PBEsol ΔSCF on r2SCAN+rVV10 geometries run on H-covered Ru(0001) (θ = 1 ML, fcc sites), surface Ru atom (bonded to 2 H and 9 Ru, and to Si of the adsorbate; 0.1 Å above the adsorbate-free surface's top heavy atom; one of 2 alike) beside intact adsorbed SiCl2, coverage 0.99 × 10¹⁴ cm⁻² (remark: its lab check passed, but had no case like this; a bond of the surface opens) finished: core-level Ru 3d5/2 binding energy (from the Fermi level, calibrated to one measured line) = 279.76 eV, core-level Ru 3d5/2 binding-energy shift (relative to the substrate's own line) = -0.23 eV
transition-state theory with Eckart tunneling on ωB97M-V//ωB97X-D3(BJ) run on the gas-phase protolysis W(CH3)6 + HBr → W(CH3)5Br + CH4 (remark: this method missed its lab check on rates) finished: log10 of the reaction probability per collision (100 °C, high-pressure limit) = -9.8, log10 of the reaction probability per collision (200 °C, high-pressure limit) = -8.8, log10 of the reaction probability per collision (300 °C, high-pressure limit) = -8.1, log10 of the reaction probability per collision (400 °C, high-pressure limit) = -7.6